{"compound": "CaAuGe2", "space_group": "Cmcm", "method": "TASK", "electronic DOS in a window of about ±0.2 eV centered on the Fermi energy [states/eV per atom]": 0.231}
{"compound": "TiPtS₂Se₂", "space_group": "Pm, no. 6", "method": "MACE-MPA-0+D3(BJ) (machine-learned potential)", "formation energy from the elements [eV per atom]": -0.78}